DFT results

At the rev-vdW-DF2 level, Zr₄O₄Te₃S in Cm shows a formation enthalpy of -2.19 eV/atom.
According to r2SCAN+SOC, a neutral W vacancy (V_W) (next to 9 Nb and 5 W) in W₃Nb₄ in P1 (35-atom supercell, W-rich conditions) (remark: doubtful: it includes the strain energy of another functional's geometry) has a formation enthalpy of 3.43 eV.